Computed values

amorphous gallium zinc oxide with an atomic Ga:Zn ratio of 1:5, O atom (bonded to 4 Zn at 1.94 to 2.11 Å), defect-free quenched configuration #7 / LAK on r2SCAN geometries (remark: such values missed their lab check; a learned potential made the glass; the sign means little, as η is near 1) / C_Q (e²qQ/h) of ¹⁷O 1.92 MHz
gaseous MoCp2(OH)2, name: bis(cyclopentadienyl)dihydroxomolybdenum / G0W0@ωB97X-D3(BJ)//ωB97X-D3(BJ) (remark: not checked against measurements) / EB of occupied level 7 (numbered from the HOMO, degenerate levels grouped) 10.7 eV / EB of occupied level 8 (numbered from the HOMO, degenerate levels grouped) 11.0 eV / EB of occupied level 9 (numbered from the HOMO, degenerate levels grouped) 12.8 eV / EB of occupied level 10 (numbered from the HOMO, degenerate levels grouped) 12.9 eV / EB of occupied level 11 (numbered from the HOMO, degenerate levels grouped) 13.3 eV / EB of occupied level 12 (numbered from the HOMO, degenerate levels grouped) 13.6 eV
In-Ga-Zn oxide (amorphous, 5:1:6 metal atomic ratio), O atom (neighbours Ga at 1.82 Å (which has 4 O), In at 2.07 Å (5 O), In at 2.13 Å (5 O); 3.49 Å from the defect) at an O vacancy holding one H (charge +1; as H on metal; the missing O was bonded to 2 In and 2 Zn; nearest metals Zn at 1.7 Å, In at 2.0 Å, In at 2.6 Å, Zn at 2.8 Å and Zn at 3.0 Å) / LAK on r2SCAN geometries (remark: such values missed their lab check; a learned potential made the glass) / C_Q (e²qQ/h) of ¹⁷O 3.16 MHz / quadrupole asymmetry parameter η 0.82
glassy Ta₃N₅, one He atom, lowest-energy interstitial site of one cell, centre 2.6 Å from the nearest pristine host atom, shortest contact with the host He···N 2.61 Å / r2SCAN+rVV10 (remark: not checked against measurements; a learned potential made the glass) / ΔE_sol (free gas → dissolved state, negative if exothermic) 0.12 eV / zero-point correction to the dissolution energy 0.05 eV